Computed values

Task: estimate the HSE06-D3(BJ)//r²SCAN+rVV10 result for the reaction Si-H* + Al(iBu)3 → Si-Al(iBu)2* + isobutane (ligand exchange on a hydrogen-ended surface) on Si(100)-(2×1), with one H on each dimer atom (1.18 nm² cell) (remark: its k-points omit Γ, so the gap may be too wide).
Answer: calculated thin-slab band gap including surface states before the reaction 2.12 eV, highest occupied orbital energy E_HOMO of the unreacted slab (vacuum level at zero) -5.50 eV, pre-reaction slab LUMO (vs. vacuum) -3.38 eV, calculated thin-slab band gap including surface states after the reaction and removal of any gaseous product 2.13 eV, ε_HOMO of the product slab relative to the vacuum level after removal of any volatile product -5.19 eV and slab LUMO energy relative to vacuum after the reaction step (any gaseous product removed) -3.06 eV

Q: What does r²SCAN+rVV10 give for the etch step (*N)2(*NH)ZrF + HCl(g) → (*N)2ZrClF···*NH2 (HCl adding across the Zr-N back bond (to *NH); Zr in place of the reacting Si atom; the site also has a dative bond to *NH) on β-Si3N4(0001) (NH2: 6.0 nm⁻², NH: 6.0 nm⁻²) (supercell cross-section 1.50 nm²)?
A: The calculated band gap of the thin slab before the reaction step, including surface states is 3.83 eV and the calculated thin-slab band gap including surface states after the reaction step and removal of any gaseous product is 3.51 eV.